r2SCAN gives V5Mn4Fe (P4/mmm) an electronic density of states at the Fermi level N(EF) of 0.60 per eV per atom.
r2SCAN predicts that AgSc2YC (No. 123) has an average Bader charge of Y of 1.64 e, an average Bader charge of Sc of 1.53 e, an average Bader charge of Ag of -2.30 e and an average Bader charge of C of -2.39 e.
r²SCAN+rVV10 predicts that C16H14N4NiO6S4 (P-1) has a me* (7° from a*) of 1.5 m_0, a conduction-band effective mass 14° off the ac-plane normal of 6.6 m_0 and an electron effective mass me* at 10° from c of 13 m_0.
r2SCAN predicts that LaMg4Ru (Pmma) has a Fermi-level DOS projected onto La 5d orbitals (per eV per La atom) of 0.97, a Fermi-level DOS projected onto La 4f orbitals (per eV per La atom) of 0.11 and a Fermi-level DOS projected onto Ru 4d orbitals (per eV per Ru atom) of 0.65.